Calculated properties

β-Si3N4 in P63/m, O on N's site next to Si on N's site, charge -1, spin 1/2, on the N site with 3 Si at a mean 1.74 Å and the N site with 3 Si at a mean 1.74 Å, about C1 symmetry, nucleus: Si with 3 N at 1.74 to 1.78 Å and 1 Si at 2.19 Å, 4.72 Å from the atom with the most spin by DD-PBE0 on HSE06 geometries (remark: the isotropic part lacks core polarization) -> isotropic ²⁹Si hyperfine coupling a -244 MHz, axial ²⁹Si hyperfine coupling b (A∥ = a + 2b) -15.8 MHz